{"formula": "N on C's site with added H near the interface of SiO2 on 4H-SiC(11-20)", "case": "distance 2.4 Å from interface 1 into 4H-SiC", "xc": "TASK", "remark": "one site in one model; one charge is only metastable; the passivant doesn't stay bonded at the defect; its depth differs with its charge; the same calculation in HSE06 missed its lab check", "ε(+2/0) − E_VBM, 4H-SiC [eV]": -0.12}